Within PBEsol, the (11-20) Hf2Zr2CN3 surface (R3m) (d_slab = 8.1 Å) is found to have a workfunction of 3.10 eV.
Within PBE, the (001) surface of Fe2C (Pnnm) (5.6 Å film) is found to have a DOS within ~0.2 eV of E_F of 0.822 states/eV per atom, a degree of spin polarisation around E_F of -62.03 % and a highest spin moment of any atom of 2.235 μB.